- 4H-SiC, phosphorus–hydrogen complex (P_Si–H_i), 4H polytype, charge +1, spin 1/2, on the hexagonal site of Si, about C3v symmetry, nucleus: C with 1 H at 1.09 Å and 3 Si at 1.86 Å, 2.84 Å from the atom with the most spin: DD-PBE0 on HSE06 geometries (remark: this charge is never the stable one) isotropic ¹³C hyperfine coupling a 23.8 MHz, axial ¹³C hyperfine coupling b (A∥ = a + 2b) 6.56 MHz, net spin on the atom (in its Voronoi cell) 0.045 electrons
- C in Fd-3m, chlorine on a lattice site (Cl_C), charge +2, spin 1/2, about C3v symmetry, nucleus: C with 4 C at 1.54 to 1.55 Å, 2.54 Å from the atom with the most spin, mean of 6 alike: DD-PBE0 on HSE06 geometries isotropic ¹³C hyperfine coupling a 6.17 MHz, axial ¹³C hyperfine coupling b (A∥ = a + 2b) 1.06 MHz, net spin on the atom (in its Voronoi cell) 0.006 electrons